intermetallic PrAuAl (No. 62) by DFT (r2SCAN) → Im ε_inter at ħω = 3 eV 9.6, Im ε_inter at ħω = 5 eV 7.7
La3Pt7Si4 (C2/m) by DFT (r2SCAN) → Im ε_inter at ħω = 0.5 eV 57, Im ε_inter at ħω = 0.75 eV 41, Im ε_inter at ħω = 1 eV 36, Im ε_inter at ħω = 1.25 eV 26, Im ε_inter at ħω = 1.5 eV 19, Im ε_inter at ħω = 2 eV 17